{"formula": "hydroxylated (0001) slab of wurtzite ZnO (bridging OH: 5.6 nm⁻²)", "case": "C atom (in C2H5Zn; bonded to 3 H and C) of reacted ZnEt2 (split into C2H5Zn (on O) and C2H5 (on Zn)), coverage 0.92 × 10¹⁴ cm⁻²", "xc": "r2SCAN on r2SCAN+rVV10 geometries", "remark": "the slab has an unscreened polarization field; other products may be lower", "ground-state Bader charge of C [e]": 0.02, "atoms-in-molecules (AIM) charge on C with the core vacancy present and its charge counted [e]": -1.08, "adsorbate Bader electron gain in the core-hole state (overstates charge transfer)": 0.16}
{"formula": "a shorted capacitor of polar (Pca21) HfO2 (111) between Ru(0001) electrodes", "case": "6 cation planes thick, hcp Ru strained to fit the film, abrupt single-domain model, polarization counted from cubic fluorite, with 1/2 O removed for each outermost cation at its top interface, polarized away from the top interface", "xc": "LDA on r2SCAN+rVV10 geometries", "remark": "the same calculation in HSE06 missed its lab check", "φ_Bn at the interface where P points from the electrode into the film [eV]": 1.58, "n-type Schottky barrier with polarisation pointing towards the interface [eV]": 1.93, "hole barrier Φ_h at the interface with negative bound polarization charge [eV]": 2.70, "Schottky barrier for holes Φ_Bp (P toward the contact) [eV]": 2.35}
{"formula": "the reaction SiH4* → SiH3* + H* on Co/Si-terminated CoSi(100) precovered with 3.2 Me-amd per nm²", "case": "1.56 nm² cell, Me-amd: N,N'-dimethylacetamidinate", "xc": "r2SCAN+rVV10//rev-vdW-DF2", "remark": "not checked against measurements; it may split as it lands; the layer rearranges into a lower form than its reference; the layer has a lower arrangement that the search missed; the slab's lower magnetic state isn't used", "reaction energy E_rxn, non-interacting separate adsorbates [eV]": -0.26}
{"formula": "reaction ScBr3* + SiH3* → ScBr2* + SiH3Br* on Sc/Si-terminated ScSi(010) (axes c < a < b)", "xc": "harmonic transition-state theory on r2SCAN+rVV10//rev-vdW-DF2", "remark": "the same calculation in rev-vdW-DF2 missed its lab check on barriers; no saddle, and the path may rise further", "base-10 logarithm of the per-site forward rate constant in s⁻¹ at 200 °C and unit coverages": -9.9, "base-10 logarithm of the per-site forward rate constant in s⁻¹ at 300 °C and unit coverages": -6.1, "base-10 logarithm of the per-site forward rate constant in s⁻¹ at 400 °C and unit coverages": -3.4, "log10 k_b (s⁻¹ per site, unit coverages) at 300 °C": 9.0}
{"formula": "4H-SiC (P63mc) with Ti on 2.78% of the C sites (1.3×10²¹ cm⁻³)", "case": "periodic array of neutral dopants, site beside 4 Si (quasi-cubic), at the undoped r2SCAN lattice, site symmetry m, no spin-orbit coupling", "xc": "HSE06 on r2SCAN geometries", "remark": "not checked against measurements; other states lie between the host-like edges", "calculated E_g between filled and empty bands (doped supercell, sampled k-points) [eV]": 1.235}
{"formula": "HCN adsorbed on η2-CuAl(001) terminated by Al and Cu (axes b < c < a)", "xc": "rev-vdW-DF2", "minimum adsorbate–surface C–Al distance [Å]": 2.09, "minimum adsorbate–surface N–Al distance [Å]": 1.88, "adsorbate C–H bond length [Å]": 1.11, "adsorbate C–N bond length [Å]": 1.26}
{"formula": "(101) face of α-cristobalite (SiO2) bearing 4.9 single silanols (≡Si–OH) per square nanometre", "case": "reaction O-SiH(NMe2)(OH)* + H2O → O-SiH(OH)2* + HNMe2 (co-reactant's ligand exchange; following O-H* + SiH(NMe2)3 → O-SiH(NMe2)2* + HNMe2 and then O-SiH(NMe2)2* + H2O → O-SiH(NMe2)(OH)* + HNMe2; the grafted Si is bonded to one O of the surface), simulation box cross-sectional area: 1.63 nm2", "xc": "RPBE//r2SCAN+rVV10", "remark": "r2SCAN+rVV10 missed its lab check on barriers; a higher saddle may lie on the way; the by-product is still bonded", "reverse activation energy relative to the adsorbed products [eV]": 0.29}
{"formula": "solid Os(C11H17)(C7H5F6) (C11H17 has SMILES CCc1c(C)c(C)[c-](C)c1C, C7H5F6 has SMILES C=C(C=C([CH2-])C(F)(F)F)C(F)(F)F)", "case": "molecular crystal, P21, Z = 2 (primitive cell), model packing from the Ru analogue, not an observed structure", "xc": "PBE0-D4//rev-vdW-DF2", "remark": "the same calculation in rev-vdW-DF2 missed its lab check on differences between like compounds", "E_sub (no ZPE or thermal corrections) [kJ mol⁻¹]": 88.5, "Δ_subH at 298 K (approximated by static Δ_subE − 2RT) [kJ mol⁻¹]": 83.5, "D4 term of the sublimation energy excluding zero-point and thermal effects [kJ mol⁻¹]": 110.0}
{"formula": "interstitial hydrogen near the SiO2-on-Si0.5Ge0.5(001) interface, Si0.5Ge0.5 strained to Si", "case": "host a-SiO2, depth from interface 2: 1.1 Å, bonded neighbors: 2 Si at q = +1, 1 Si at q = -1", "xc": "HISS", "remark": "one site in one model; shallow levels aren't counted; its rebonding leaves an atom further out short of a bond; its depth differs with its charge", "equilibrium charge state with E_F = E_VBM of Si0.5Ge0.5 [e]": 1, "stable charge state for the Fermi level at the Si0.5Ge0.5 conduction band minimum [e]": -1}
{"formula": "zinc-blende boron nitride", "case": "copper-on-boron substitution, -1 charge state, S = 1/2, symmetry close to Cs", "xc": "PBEsol on HSE06 geometries", "total spin population on the B atoms [electrons]": 0.04, "total spin population on the Cu atoms [electrons]": 0.44, "total spin population on the N atoms [electrons]": 0.52}
{"formula": "cubic yttrium(III) oxide", "case": "point defect Cu(Y), charge -1, spin 1/2, on the Y site with 6 O at a mean 2.28 Å, about C1 symmetry, nucleus: Y with 6 O at 2.24 to 2.37 Å, 3.33 Å from the atom with the most spin", "xc": "PBEsol on HSE06 geometries", "N↑ − N↓ in the atom's Voronoi cell [electrons]": -0.001}
{"formula": "amorphous Ga-Zn mixed oxide with a molar Ga-to-Zn ratio of 1:2", "case": "Ga atom (bonded to 4 O at 1.82 to 1.89 Å), melt-quench model no. 3, without defects", "xc": "LAK on r2SCAN geometries", "remark": "such values missed their lab check; a learned potential made the glass", "⁷¹Ga quadrupolar coupling constant C_Q [MHz]": -19.4}
{"formula": "a Si dangling bond (backed by three Si) near the interface of HfSiO4 on Si(001)", "case": "0.6 Å into the Si from interface 1, the upper (001) face of Si against HfSiO4, total charge 0, reaction: Si-H + HCl → Si-Cl + H2", "xc": "r2SCAN+rVV10 + transition-state theory with a kT/h prefactor", "remark": "one path at one site in one model; not checked against measurements", "log10(k_f/s⁻¹) with zero-point energy correction at 125 °C": 8.4, "log10(k_f/s⁻¹) with zero-point energy correction at 400 °C": 10.5, "common logarithm of the zero-point-corrected back-reaction rate in s⁻¹ at 125 °C": -2.1, "common logarithm of the zero-point-corrected back-reaction rate in s⁻¹ at 400 °C": 4.2}
{"formula": "aqueous Si–N bond cleavage in Si(NHSiH3)(NH2)2-NHSiH3 (Si3N4 cluster model) by H2O with the assistance of NH3", "case": "explicit solvation by 3 further H2O, 1 mol dm⁻³ etchant, by an associative mechanism", "xc": "r2SCAN-D4/SMD//B3LYP-D4", "remark": "this method missed its lab check; ωB97M-V's Si-N barriers are far below those from measured etch rates", "free energy of activation ΔG_act (25 °C, max. rise from reactants or any prior minimum) [kJ mol⁻¹]": 54.7, "per-bond log10 TST rate (rate in s⁻¹) for 1 M etchant at T = 25 °C": 3.2}
{"formula": "amorphous HfO2 film on amorphous In3GaZn2O8", "case": "Hf atom (bonded to 7 O at 2.05 to 2.52 Å; 4.7 Å from the defect's centre; 0.7 Å into the amorphous HfO2 from the interface) at an O vacancy with added H (charge +3; 1.1 Å into the amorphous In3GaZn2O8 from the interface) in a stack", "xc": "r2SCAN ΔSCF on HSE06 geometries", "remark": "atoms' shifts narrowly missed their lab check; one small model of the interface; includes a wider rearrangement of the stack; atoms move off their sites; the passivant doesn't stay bonded at the defect; the frozen core made Hf's shifts 21% too large in test molecules", "Hf 4f chemical shift from the average binding energy in the bulk-like region of the amorphous HfO2 in the absence of the defect [eV]": 0.75}
{"formula": "CHCHCHCHCCC adsorbed on the Mo(110) surface precovered with 10.7 × 10^14 O atoms/cm²", "case": "slab area 1.12 × 10⁻¹⁴ cm² per cell", "xc": "r2SCAN+rVV10//rev-vdW-DF2", "remark": "the same calculation in rev-vdW-DF2 missed its lab check on clean surfaces; the layer rearranges into a higher form than its reference, and a lower one may exist; the layer has a lower arrangement that the search missed", "E_f (vs. CH4(g), H2(g)) [eV]": 9.59, "change in adsorbate binding energy from the clean surface (positive = weakened, negative = strengthened) [eV]": 3.23}